DFT results

GaAl2N3 in Cm, Zn on the Ga site (site 2 of 2), substituted fraction x = 1/6 | HSEsol (remark: doubtful) | total spin moment per cell: 1 μB | maximum atom-resolved spin moment: 0.180 μB
AgO4I in I-42m | DFT (r2SCAN) | computed E_gap: 0.5 eV; vs measured: AgO4I (I41/a): band gap = 1.69 eV (direct)